Calculated properties

compound; symmetry; system; method; remark; total magnetic moment per atom [μB/atom]
lithium gadolinium oxide (LiGdO2); Pnma, no. 62; -; PBEsol+SOC; -; 1.7
CrSeI; P21/m, no. 11; -; HSE12s; -; 1.0
Ir-Rh-Co-Al compound Ir3RhCo4Al8; P4/mmm, no. 123; -; BEEF-vdW; -; 0.1
Co-Cu-Al compound CoCu2Al2; I4mm, no. 107; (110) surface, 4.2 Å slab; r2SCAN+rVV10; -; 0.3
α-Sr2CrO4 (001); -; 6.3 Å slab; r2SCAN meta-GGA; -; 0.3
V5MnRu6; Cmmm; -; r2SCAN meta-GGA; not the ground state; 0.5
Cu2Mn2Ga2Se5S; P1, no. 1; -; r2SCAN meta-GGA; not the ground state; 0.8
niobium cobalt telluride (NbCo2Te3); P21/m, no. 11; -; r2SCAN+rVV10; -; 0.4
Fe6Co2PdPtNi6; Fmm2; -; GAM; -; 1.6
thallium nickel oxide (TlNi3O6); C2/m, no. 12; (100) surface, 9.4 Å slab; HSE06 hybrid DFT; -; 0.2
copper ruthenium oxide (Cu2Ru3O8); C2/m, no. 12; (100) surface, 14.1 Å slab; DFT (PBEsol); -; 0.1
Ir-Co-Ni compound IrCo7Ni2; C2/m, no. 12; -; DFT (PBEsol); -; 1.3